Simulation summary

1. BaMgRuP in P4/nmm, #129: r2SCAN+rVV10 permittivity at 633 nm (ε1) -2.4, permittivity at 633 nm (ε2) 11
2. Sr2Ca3 in Ibam: DFT (r2SCAN) volume 48.9 Å³/atom